Computed values

Formula  Symmetry  Case  Method  Remark  Energy of substitution [eV]
Cu2CdSnTe4  I-42m  point defect Al_Cd, 1 in 4  r2SCAN  -  0.32
GeSi12C  R3m  point defect Ga_Ge, 1 in 4  r2SCAN  -  0.52
Sc4Ir7Ge6  Im-3m  point defect La_Sc, 1 in 8  HSE06  -  0.98
PtCuAl6  Pmmm  point defect Cd_Al (site 1 of 3), 1 in 24  TM  doubtful: the cell isn't fully relaxed  0.78
ZrPtSi  Pnma  point defect As_Si, 1 in 8  PBEsol  -  0.66
1T-VS2  P-3m1  point defect W_V, 1 in 9  r2SCAN+D3(BJ)  doubtful: it includes the strain energy of another functional's geometry  1.53
Ti6IrBi  Pm-3  Co substituting for Ir, 1 in 4  N12  doubtful: it includes the strain energy of another functional's geometry  1.89
HfPtAl  P-62m  point defect Pd_Pt (next to 3 Al and 6 Hf), 1 in 9  HSE06  -  0.95
Pt2AgSe4  I41/amd  Ir substituting for Pt, 1 in 8  HSE06  -  -0.77
Ta4Al3  P6/mmm  W substituting for Ta (8-fold site), 1 in 16  optB86b-vdW  doubtful: it includes the strain energy of another functional's geometry  0.40
CuAl2-type FeSn2  -  point defect Nb_Fe, 1 in 8  PBEsol  not the ground state  0.00
Zr3VTe8  R-3m  point defect Bi_Te (next to 1 V and 2 Zr), 1 in 16  rMS-RPBEl  doubtful: it includes the strain energy of another functional's geometry  1.41
D022 HfGa3  -  point defect In_Ga (site 2 of 2), 1 in 27  PBEsol  -  0.51
Pd2AsTe  P2_1/c  point defect Sb_As, 1 in 8  BEEF-vdW  doubtful: it includes the strain energy of another functional's geometry  -0.20
MgZr3O  Pm-3m  point defect B_O, 1 in 8  r2SCAN+rVV10  doubtful: it includes the strain energy of another functional's geometry  4.24
SrYPb6  Fm-3m  point defect Ga_Pb, 1 in 24  MS1  -  0.25
MgZn3Si2O8  Imm2  point defect Al_Mg, 1 in 4  MACE-MPA-0 (machine-learned potential)  -  0.43
Hf2ZrNi  P4/mmm  Co substituting for Ni, 1 in 8  PET-OMat-S (machine-learned potential)  -  0.13
Hf4InSn  P4/mcc  Zr substituting for Hf, 1 in 16  r2SCAN  -  -0.23
LaZrSi  P4/nmm  point defect Hf_Zr, 1 in 8  PET-OMat-S (machine-learned potential)  -  0.15
Na2SnF6  P-31m  point defect Mg_Na, 1 in 6  HSE06  doubtful: it includes the strain energy of another functional's geometry  0.82
Cu3Au-type TiPt3  -  point defect Zr_Ti, 1 in 8  r2SCAN  -  -0.64
cubic perovskite BaNbO3  -  point defect Na_Nb, 1 in 8  WC  doubtful: it includes the strain energy of another functional's geometry  1.15
Ga5Al2As7  Imm2  point defect Ge_Ga (site 3 of 3), 1 in 10  r2SCAN  doubtful  1.67